{"formula": "barium lutetium oxide (Ba3Lu4O9)", "sg": "R3", "xc": "HSE06 hybrid DFT", "net magnetic moment μ [μ_B/atom]": 0.0}
{"formula": "SrMnO2I", "sg": "Cmcm", "xc": "r2SCAN+U", "net magnetic moment μ [μ_B/atom]": 0.0}
{"formula": "ditin trioxide (Sn2O3)", "sg": "P2_1/c", "xc": "HSE06 hybrid DFT", "net magnetic moment μ [μ_B/atom]": 0.0}
{"formula": "Ba2ThO4", "sg": "Pbam", "xc": "r2SCAN meta-GGA", "net magnetic moment μ [μ_B/atom]": 0.0}
{"formula": "Au2AsP2", "sg": "C2/m", "xc": "r2SCAN meta-GGA", "net magnetic moment μ [μ_B/atom]": 0.0}
{"formula": "Ti3Zn2O", "sg": "P4132", "xc": "r2SCAN+rVV10", "remark": "the magnetic order is undecided", "net magnetic moment μ [μ_B/atom]": 0.2}
{"formula": "Bi2ScSe4Cl", "sg": "C2/m", "xc": "r2SCAN+rVV10", "net magnetic moment μ [μ_B/atom]": 0.0}
{"formula": "KHg2Cl5", "sg": "P21/m", "xc": "r2SCAN+rVV10", "net magnetic moment μ [μ_B/atom]": 0.0}